DFT results

Formula	Symmetry	System	Method	Remark	Electron affinity [eV]	observed
GaAlO3	Pmn21	(100) slab, 7.7 Å thick film	PBEsol	doubtful: the cells may differ in a second way, such as a distortion that only some of them made, so their differences needn't come from the stated change	4.18	-
ordered SnS1.5Se0.5	Cm	2D sheet, 3 monolayers	PBE+D3	doubtful	5.31	-
CdMgSSe	R3m	(11-20) slab, 8.3 Å thick film	LDA	-	4.16	-
InGaS3	R3c	(11-20) slab, 12.7 Å thick film	r2SCAN	-	5.10	-
lead selenide	-	(110)-oriented film, roughly 9 Å in thickness, outermost Pb sites occupied by Sn	PBEsol	-	4.09	-
hexagonal La2O2S	P-3m1	(11-20) surface, 8.1 Å film	PBE+D3	-	1.61	-
tetragonal hafnia	-	(100) slab, 16.2 Å thick film	rev-vdW-DF2	-	2.34	HfO2 (phase not stated): electron affinity = 2.7 eV
RbBa2PCl2	P-6m2	(11-20) slab, 4.5 Å thick film	PBE0@PBE	-	1.37	-
Ge4Si	C2/m	(100) surface, 5.8 Å film, hydrogen-capped	PBE	-	3.41	-
wurtzite cadmium sulphide	-	(10-10) slab, 7.1 Å thick film	PBE+D3(BJ)	-	4.27	CdS (P63mc): electron affinity = 4.5 eV (n-type)
LiAlO2	P41212	(001) surface, 9.4 Å film	revTPSS	-	2.38	-
scheelite-type SrMoO4	I41/a	(001) surface, 9.1 Å film	PBEsol	-	3.53	-